First-principles data

Bi2CuPd5 [Pmma, #51] by r²SCAN => average QTAIM charge of Pd -0.26 e, average QTAIM charge of Cu 0.18 e, average QTAIM charge of Bi 0.57 e
Hf4CoAu [P4/mmm] by r²SCAN => shear elastic modulus 62.5 GPa, Young's modulus (Y) 163 GPa, Poisson's ratio (μ) 0.30, mass density 14.1 g/cm³, B 137 GPa, Ranganathan–Ostoja-Starzewski anisotropy index 0.83
HfY3As4 [Cmmm, #65] by r²SCAN => plasma frequency ωp 4.00 eV, root-mean-square Fermi velocity 8.15 ×10⁵ m/s, ρλ 25.3 ×10⁻¹⁶ Ω m², lowest plasma frequency ωp 3.94 eV, max. plasma freq. 4.07 eV, ρ0λ along the best axis 24.6 ×10⁻¹⁶ Ω m²
Ge3Ir2Te3 [R-3, #148] by HSE06 => calculated bandgap 1.2 eV